bond scission of adsorbed CH$_{3}$N that gives CH$_{3}$* and N* on ruthenium (10$\bar{1}$5) by harmonic transition-state theory on optB88-vdW//rev-vdW-DF2 (remark: the same calculation in rev-vdW-DF2 missed its lab check on barriers) → log10 of the forward rate coefficient in s⁻¹ at 200 °C -0.2, log10 of the forward rate coefficient in s⁻¹ at 300 °C 2.2, log10 of the forward rate coefficient in s⁻¹ at 400 °C 3.9, log₁₀(k_−1/s⁻¹), reverse step, per site with θ = 1 for each reacting adsorbate, T = 300 °C -2.8
bond scission of adsorbed SiH$_{2}$I$_{2}$ that gives SiHI$_{2}$* and H* on molybdenum (111) by harmonic transition-state theory on RPBE//rev-vdW-DF2 (remark: the path may rise further; it probably has a faster way to split; only an estimate, as no saddle converged) → log10 of the forward rate coefficient in s⁻¹ at 200 °C 11.0, log10 of the forward rate coefficient in s⁻¹ at 300 °C 11.3, log10 of the forward rate coefficient in s⁻¹ at 400 °C 11.5, log₁₀(k_−1/s⁻¹), reverse step, per site with θ = 1 for each reacting adsorbate, T = 300 °C -7.9, log10 of the fraction of gas-phase collisions with the surface that lead to reaction at 300 °C -3.3